DFT results

Task: estimate the DFT (r2SCAN) result for LuAl$_3$(0001) surface (space group P6$_3$/mmc) (thickness t = 4.6 Å) (remark: doubtful).
Answer: density of states within about 0.2 eV of the Fermi energy 0.429 states/eV per atom

Q: What does DFT (r2SCAN) give for a slab model of the (001) surface of MoNi (t$_{film}$ ≈ 11 Å, surface ∥ parent {001}_tet)?
A: The density of states within about 0.2 eV of the Fermi energy is 1.465 states/eV per atom.

Q: What does DFT (PBE) give for RuNi$_7$Si$_4$(1 0 0) surface (space group C2/m) (thickness t = 15.2 Å)?
A: The density of states within about 0.2 eV of the Fermi energy is 0.547 states/eV per atom.

Q: What does DFT (PBE) give for Ti$_7$C$_2$N$_5$(1 0 0) surface (space group C2/m) (thickness t = 9.4 Å)?
A: The density of states within about 0.2 eV of the Fermi energy is 0.336 states/eV per atom.